Calculated properties

DFT-PBE predicts that the (101) surface plane of L10 TaIr has a surface energy of 2.3 J/m2.
DFT-r2SCAN gives the (010) surface plane of RhOF (Pmn2$_1$) a surface energy of 0.7 J/m2.
DFT-r2SCAN gives the (13$\bar{3}$) surface plane of MgAu$_8$ (C2/m) a surface energy of 1.0 J/m2.
r2SCAN+rVV10 gives the (331) surface plane of BeAlB (F$\bar{4}$3m) a surface energy of 2.0 J/m2.
r2SCAN+rVV10 gives the (01$\bar{1}$2) surface plane of ScAlF$_6$ (R$\bar{3}$) a surface energy of 0.9 J/m2.
DFT-r2SCAN gives the (100) surface of Pd4P (P-421c) (remark: perhaps lowered by a distortion) a surface energy of 1.5 J/m2.
r2SCAN+rVV10 gives the (211) surface of YPt3S4 (Pm-3n) a surface energy of 1.0 J/m2.
r2SCAN+rVV10 predicts that the (001) surface plane of KRu$_2$As$_2$ (I4/mmm) (alternative termination) has a surface energy of 0.7 J/m2.
DFT-PBE predicts that the (100) surface plane of Co$_2$S (Fm$\bar{3}$m) (spin-unpolarized) has a surface energy of 1.2 J/m2.
DFT-PBE gives the (001) surface plane of SrLa$_2$Ir$_3$Sn$_3$ (Amm2) a surface energy of 0.9 J/m2.
DFT-r2SCAN predicts that the (001) surface plane of YPdGe$_2$ (Immm) has a surface energy of 1.1 J/m2.
DFT-r2SCAN predicts that the (102) surface plane of chalcopyrite CuGaS$_2$ has a surface energy of 0.6 J/m2.
r2SCAN+rVV10 predicts that the (111) surface of PtPbBi (F-43m) has a surface energy of 0.7 J/m2.
r2SCAN+rVV10 predicts that the (0001) surface plane of Hf$_2$CS MAX phase (alternative termination) has a surface energy of 2.4 J/m2.
r2SCAN+rVV10 gives the (1$\bar{1}$2) surface plane of Sr$_2$ThC$_6$ (P$\bar{1}$) a surface energy of 0.8 J/m2.
r2SCAN+rVV10 gives the (213) surface of LiBa2I5 (I4/mcm) a surface energy of 0.3 J/m2.